First-principles data

* Cd1 Mg6 O7 (R-3m), Cl substituting for O (site 1 of 4), Cl doping level: 4.76%: DFT (r2SCAN) lattice constant a 3.061 Å, lattice constant c 53.48 Å, mean distance from the doped site to its 6 nearest neighbours 2.389 Å, change in volume per atom 5.143 %
* Co1 Ni3 Si8 (Pmmm), Zn substituting for Ni (site 2 of 2), site fraction 1/6: DFT-PBEsol lattice constant a 3.850 Å, lattice constant b 5.402 Å, lattice constant c 7.652 Å, mean distance from the doped site to its 8 nearest neighbours 2.451 Å, change in volume per atom 3.670 %
* Al2 In1 P3 (P3m1): DFT-PBE lattice constant a 3.996 Å, lattice constant c 9.807 Å, density 3.204 g/cm³, mean distance to the nearest neighbour 2.408 Å, shortest distance between two atoms 2.369 Å
* Ge2 Si1 Sn3 (P3m1), Bi substituting for Sn (next to 3 Ge and 1 Sn), site fraction 1/12: DFT-PBE lattice constant a 4.382 Å, lattice constant c 10.73 Å, mean distance from the doped site to its 4 nearest neighbours 2.851 Å, change in volume per atom 2.023 %
* Hf4C3N (Pm-3m), O substituting for C, 1 in 12: DFT-PBE lattice constant a 4.615 Å, mean distance from the doped site to its 6 nearest neighbours 2.376 Å, change in volume per atom -0.248 %
* C1 Si5 (I-4m2), B substituting for C, site fraction 1/5: DFT (r2SCAN) lattice constant a 3.575 Å, lattice constant c 15.60 Å, mean distance from the doped site to its 4 nearest neighbours 2.123 Å, change in volume per atom 0.937 %
* 4H-SiC (P63mc), P substituting for Si (site 2 of 2), 1 in 16: DFT-PBE lattice constant a 3.093 Å, lattice constant c 10.08 Å, mean distance from the doped site to its 4 nearest neighbours 1.844 Å, change in volume per atom -0.517 %
* Cd4 S3 Se3 Zn2 (P3m1), Br substituting for S (next to 1 Cd and 3 Zn), site fraction 1/9: DFT (r2SCAN) lattice constant a 4.175 Å, lattice constant c 20.52 Å, mean distance from the doped site to its 4 nearest neighbours 2.861 Å, change in volume per atom 2.916 %
* Ca1 Li4 N2 (I41/amd), Mg substituting for Li (12-fold site), Mg doping level: 12.5%: DFT-PBEsol lattice constant a 3.795 Å, lattice constant c 25.70 Å, mean distance from the doped site to its 2 nearest neighbours 1.949 Å, change in volume per atom 4.661 %
* C14 HfAl2 (P63/mmc): DFT (r2SCAN) lattice constant a 5.227 Å, lattice constant c 8.661 Å; vs experiment: a = 5.244 Å (MgZn2 type (C14))
* ordered W0.4Mo0.6S0.6Se1.4 (Cm), P substituting for S (site 3 of 3), site fraction 1/6: r2SCAN+D3(BJ) lattice constant a 12.74 Å, lattice constant b 3.282 Å, lattice constant c 14.74 Å, mean distance from the doped site to its 3 nearest neighbours 2.411 Å, change in volume per atom -0.981 %
* chalcopyrite CuGaS2, Hg substituting for Cu, site fraction 1/8: DFT-PBEsol lattice constant a 5.345 Å, lattice constant c 10.62 Å, mean distance from the doped site to its 4 nearest neighbours 2.539 Å, change in volume per atom 3.770 %